Simulation summary

PBE+D3(BJ) gives Hf2CO2 (I4/mmm) a formation energy of -1.3 eV per atom.